{"compound": "single rhodium atom on free-standing graphene with a C monovacancy under a 4% biaxial tensile strain", "system": "at the transition state for passing through", "method": "r²SCAN+rVV10", "remark": "the spin state depends on the k-mesh", "Hirshfeld magnetic moment of Rh [μB]": 0.04, "total magnetisation [μB]": 0}